{"formula": "(11-20) hexagonal RuPt surface", "sg": "P-6m2, hexagonal", "case": "5.5 Å thick film", "xc": "r2SCAN+rVV10", "vacuum work function [eV]": 5.02}
{"formula": "cubic HfZrW4", "sg": "F-43m, cubic", "case": "substitutional Nb impurity at the W site (NbW), 1 out of 16", "xc": "r²SCAN", "electronic density of states near the Fermi level (within about 0.4 eV) [states/eV per atom]": 0.473}
{"formula": "orthorhombic TiW7", "sg": "Cmmm, orthorhombic", "xc": "r²SCAN", "electronic density of states near the Fermi level (within about 0.4 eV) [states/eV per atom]": 0.543}
{"formula": "tetragonal BaPbSr2Sn4O12", "sg": "I4/mmm, tetragonal", "xc": "r²SCAN", "formation energy [eV atom⁻¹]": -2.26}
{"formula": "Na8TiSn3O12", "sg": "C2", "xc": "WC", "electron band mass [mₑ]": 0.46}
{"formula": "rhombohedral Ta5Al2C3", "sg": "R-3m, rhombohedral", "xc": "PET-OMat-S (machine-learned potential)", "Hill shear modulus [GPa]": 124.5, "Hill-averaged Young's modulus [GPa]": 310.6, "C11 [GPa]": 354.6, "C12 [GPa]": 111.8, "C13 [GPa]": 145.0, "C33 [GPa]": 329.2}
{"formula": "monoclinic HfTiSn2S8", "sg": "C2/m, monoclinic", "xc": "PET-OMat-S+D3(BJ) (machine-learned potential)", "formation energy [eV atom⁻¹]": -0.98}
{"formula": "tetragonal K2ReI4Cl2", "sg": "I4/mmm, tetragonal", "xc": "RPBE", "maximum site-projected spin moment [μB]": 2.271}
{"formula": "monoclinic Cd2Zn3SeTe4", "sg": "Cm, monoclinic", "case": "neutral antisite Zn on the Te sublattice (ZnTe) (site 4 of 4), 30-atom cell, chemical potentials of the pure elements", "xc": "PBEsol", "remark": "doubtful", "E_form [eV]": 3.48}
{"formula": "(010) orthorhombic NaCoF4 surface", "sg": "Cmmm, orthorhombic", "case": "10.7 Å thick film", "xc": "PBEsol+U", "maximum site-projected spin moment [μB]": 3.251}
{"formula": "Hf2N2ClBr", "sg": "R3m", "case": "sheet, 2 layers", "xc": "PET-OMat-S+D3(BJ) (machine-learned potential)", "energy of cleavage [J m⁻²]": 0.31}
{"formula": "zirconium triselenide", "case": "isolated sheet", "xc": "PBEsol", "electron affinity [eV]": 4.99}
{"formula": "SrAl2Si2", "case": "(11-20) film, about 8 Å thick (on the ordered crystal's own axes), with Ca for the outermost Sr", "xc": "HSE03", "electron affinity [eV]": 3.34}
{"formula": "monoclinic Al3InPAs3", "sg": "Pm, monoclinic", "xc": "HSE06", "calculated max. energy gap near E_F [eV]": 2.143, "calculated energy separation between the highest filled and lowest empty states [eV]": 2.143}
{"formula": "chalcopyrite AgGaS2", "sg": "I-42d", "case": "(110) surface, 8.0 Å film", "xc": "r²SCAN", "mean nearest-neighbor separation [angstrom]": 2.297, "film thickness (nucleus to nucleus) [angstrom]": 7.163, "closest atom–atom distance [angstrom]": 2.162}
{"formula": "W3MoS4Se4", "sg": "Cm", "case": "Cl substituting for Se (site 4 of 4), 12.5% Cl", "xc": "PBE+D3(BJ)", "a-axis length [angstrom]": 25.66, "b lattice parameter [angstrom]": 3.198, "c-axis lattice parameter [angstrom]": 5.533, "doped-site bond distance d_avg, averaged over the 3 nearest neighbours [angstrom]": 2.514, "volume change per atom [%]": -0.834}